DFT results

Formula	System	Theory	Remark	Packing density with the lowest energy per molecule (out of 2.9, 3.63 and 4.15) [molecules/nm²]
bare (111)-oriented aluminum surface	ordered monolayer of the carboxylic acid C7HF5O2 (R-COOH → RCOO* + ½ H2, R = pentafluorophenyl)	r2SCAN+rVV10 on rev-vdW-DF2 geometries	this kind of calculation missed its lab check	4.15